* TiV2Co6Sn3 (Immm), at 8 GPa: LDA magnetic moment 0.5 μB per atom
* Al2BP3 (P3m1): r²SCAN volume 18 Å³ per atom
* Ca2LaTaO6 (R-3): CAM-B3LYP (remark: without LO-TO splitting) highest zone-center phonon 781 cm⁻¹
* YSAt (P21/m): PET-MAD-S 1.6 (machine-learned potential) shear modulus (Hill average) 7.65 GPa, Young's modulus (Hill average) 19.58 GPa, Poisson's ratio (Hill average) 0.280, longitudinal speed of sound in a polycrystal 2.210 km/s, transverse speed of sound in a polycrystal 1.222 km/s, elastic Debye temperature 123.0 K
* YMg3Pt4Sb4 (P-43m): GGA-PBEsol formation energy -0.8 eV per atom
* BeCu2GeTeSe3 (P1): r²SCAN electron effective mass 0.25 electron masses
* BaTiN2 (P4/nmm): GAM calculated band gap 0.8 eV
* Rb3BAs2 (C2/c), at 3 GPa: evGW@r²SCAN calculated smallest direct gap 3.269 eV